First-principles data

Within PBE, a sheet of SnPt3S2Se6 (-0.8% uniaxial strain along a shortest lattice vector) is found to have a resulting in-plane strain in the transverse direction of 0.188 %. Within PBE, a two-dimensional crystal of CoMoS2Se2 (uniaxial strain ε_yy = +1.5%, y in-plane and ⊥ shortest lattice vector) is found to have a resulting in-plane strain in the transverse direction of -0.604 %. A two-dimensional crystal of As4P3Br3 (uniaxial ε = -2.4% along the shortest lattice translation) was studied in PBE, where its resulting in-plane strain in the transverse direction equals 0.337 %. A sheet of Hf2Ti2S4TeSe3 (-1.5% uniaxial strain along a shortest lattice vector) was studied in r2SCAN, where its resulting in-plane strain in the transverse direction equals 0.290 %. A two-dimensional crystal of MoReTe4 (uniaxial ε = +0.8% along the shortest lattice translation) was studied in PBEsol, where its resulting in-plane strain in the transverse direction equals -0.321 %. A two-dimensional crystal of MoSeTe (uniaxial strain ε_yy = +2.4%, y in-plane and ⊥ shortest lattice vector) was studied in PBE, where its resulting in-plane strain in the transverse direction equals -0.492 %. A two-dimensional crystal of WZrS4 (uniaxial strain ε_yy = -1%, y in-plane and ⊥ shortest lattice vector) was studied in PBE, where its resulting in-plane strain in the transverse direction equals 0.280 %. Within PBE, a sheet of TaWSe4 (+1.2% uniaxial strain along a shortest lattice vector) is found to have a resulting in-plane strain in the transverse direction of -0.301 %. Within PBEsol, a two-dimensional crystal of ordered Mg0.5Cd0.5Cl2 (uniaxial strain ε_yy = +1%, y in-plane and ⊥ shortest lattice vector) is found to have a resulting in-plane strain in the transverse direction of -0.289 %. A sheet of As2S3 (-1% uniaxial strain in its plane, at right angles to a shortest lattice vector) was studied in PBEsol, where its resulting in-plane strain in the transverse direction equals 0.974 %. A sheet of GeBiSbTe4 (-1.5% uniaxial strain along a shortest lattice vector) was studied in PBEsol, where its resulting in-plane strain in the transverse direction equals 0.432 %. A two-dimensional crystal of TaWS4 (uniaxial ε = +3% along the shortest lattice translation) was studied in PBE, where its resulting in-plane strain in the transverse direction equals -0.792 %. Within PBE, a sheet of Hf2PtS5Se (+1% uniaxial strain in its plane, at right angles to a shortest lattice vector) is found to have a resulting in-plane strain in the transverse direction of -0.138 %. A sheet of PdPtSe2S2 (+0.75% uniaxial strain along a shortest lattice vector) was studied in PBEsol, where its resulting in-plane strain in the transverse direction equals -0.026 %. A two-dimensional crystal of ZrSnS4 (uniaxial strain ε_yy = +2.4%, y in-plane and ⊥ shortest lattice vector) was studied in r2SCAN, where its resulting in-plane strain in the transverse direction equals -0.437 %. Within PBE, a sheet of In4Te2SeS (-0.75% uniaxial strain along a shortest lattice vector) is found to have a resulting in-plane strain in the transverse direction of 0.186 %. A sheet of CdHgBr4 (+1.6% uniaxial strain in its plane, at right angles to a shortest lattice vector) was studied in PBE, where its resulting in-plane strain in the transverse direction equals -0.713 %. A sheet of GeSnS2Se2 (-1.2% uniaxial strain along a shortest lattice vector) was studied in r2SCAN, where its resulting in-plane strain in the transverse direction equals 0.324 %. A sheet of SnGeSeTe (-0.8% uniaxial strain in its plane, at right angles to a shortest lattice vector) was studied in LDA, where its resulting in-plane strain in the transverse direction equals 0.427 %. A two-dimensional crystal of VNbS4 (uniaxial ε = +1% along the shortest lattice translation) was studied in PBE, where its resulting in-plane strain in the transverse direction equals -0.343 %. Within PBEsol, a two-dimensional crystal of ordered W0.5Mo0.5S2 (uniaxial strain ε_yy = +6%, y in-plane and ⊥ shortest lattice vector) is found to have a resulting in-plane strain in the transverse direction of -1.119 %. A sheet of VSnS4 (-1% uniaxial strain in its plane, at right angles to a shortest lattice vector) was studied in PBEsol, where its resulting in-plane strain in the transverse direction equals 0.299 %. A two-dimensional crystal of VSnS2Se2 (uniaxial strain ε_yy = -0.75%, y in-plane and ⊥ shortest lattice vector) was studied in PBE, where its resulting in-plane strain in the transverse direction equals 0.201 %. A two-dimensional crystal of VReS4 (uniaxial ε = +4.5% along the shortest lattice translation) was studied in PBE, where its resulting in-plane strain in the transverse direction equals -1.147 %.